crystal  symmetry  system  theory  remark  result
Au2Ag12In5  -  (100) film, about 13 Å thick (on the ordered crystal's own axes), with Sn for the outermost In  vdW-DF2  -  near-Fermi-level density of states (DOS, window half-width ≈ 0.2 eV) 0.345 states/eV per atom
ThC  -  (001) film, about 8 Å thick, with Nb for the outermost Th  HSE06  -  near-Fermi-level density of states (DOS, window half-width ≈ 0.2 eV) 0.395 states/eV per atom
Ti-Ni-Cu-Al compound Ti2Ni2CuAl5  P4/mbm, No. 127  (100) surface, d_slab = 17.4 Å  r2SCAN  -  near-Fermi-level density of states (DOS, window half-width ≈ 0.2 eV) 0.458 states/eV per atom
La4HfAs5  I4  -  r2SCAN  -  near-Fermi-level density of states (DOS, window half-width ≈ 0.2 eV) 0.234 states/eV per atom
Nb-Pt compound NbPt2  I4/mmm, No. 139  -  HISS  -  near-Fermi-level density of states (DOS, window half-width ≈ 0.2 eV) 0.332 states/eV per atom; mean carrier speed at the Fermi energy 6.188 10⁵ m/s
Pt-Cu-Al compound PtCu2Al2  P3m1, No. 156  (11-20) surface, d_slab = 6.1 Å  HISS+SOC  -  near-Fermi-level density of states (DOS, window half-width ≈ 0.2 eV) 0.312 states/eV per atom
TaZn8  I4/mmm  -  r2SCAN  -  near-Fermi-level density of states (DOS, window half-width ≈ 0.2 eV) 0.378 states/eV per atom
Sc2Ti2CBi2  I4/mmm, No. 139  -  PBEsol  -  near-Fermi-level density of states (DOS, window half-width ≈ 0.2 eV) 0.688 states/eV per atom
Mg-Ru-Ga compound MgRuGa  -  (110) film, t ≈ 14 Å, outermost Ga atoms replaced with Al  optB88-vdW  -  near-Fermi-level density of states (DOS, window half-width ≈ 0.2 eV) 0.529 states/eV per atom
TiAg4  I4/m  (100) surface, 12.8 Å film  HSE06  doubtful: the average over energy may be far from the value at the Fermi level itself, and can even change the other way  near-Fermi-level density of states (DOS, window half-width ≈ 0.2 eV) 0.455 states/eV per atom
Mg-Ga compound MgGa  Cmcm, No. 63  (110) surface, d_slab = 11.0 Å  PBEsol  doubtful  near-Fermi-level density of states (DOS, window half-width ≈ 0.2 eV) 0.305 states/eV per atom
Ba-Ag compound Ba5Ag  P4/mmm, No. 123  -  r2SCAN+SOC  -  near-Fermi-level density of states (DOS, window half-width ≈ 0.2 eV) 1.295 states/eV per atom
Mn-Co-Pt-Ni compound MnCoPt2Ni2  P2/m, No. 10  (001) surface, d_slab = 19.0 Å  PBEsol  -  near-Fermi-level density of states (DOS, window half-width ≈ 0.2 eV) 1.141 states/eV per atom; spin polarization ratio near the Fermi energy -4.95 %; largest on-site spin moment 3.295 Bohr magnetons
Y-Fe-Al compound YFeAl4  Pmma, No. 51  (001) surface, d_slab = 20.0 Å  LDA  -  near-Fermi-level density of states (DOS, window half-width ≈ 0.2 eV) 0.525 states/eV per atom
ZrNi2Sn  Fm-3m  (110) surface, 8.8 Å film  LDA  -  near-Fermi-level density of states (DOS, window half-width ≈ 0.2 eV) 0.754 states/eV per atom
Fe-Ni compound Fe4Ni  R-3m, No. 166  (10-11) surface, d_slab = 8.4 Å  r2SCAN  -  near-Fermi-level density of states (DOS, window half-width ≈ 0.2 eV) 0.864 states/eV per atom; spin polarization ratio near the Fermi energy -67.25 %; largest on-site spin moment 3.112 Bohr magnetons